[r2SCAN+rVV10 with HSE06 band edges] SnS2/HfNCl heterobilayer (remark: this method failed a lab check: barrier for holes): valence band offset of the bottom layer with respect to the top layer = -0.086 eV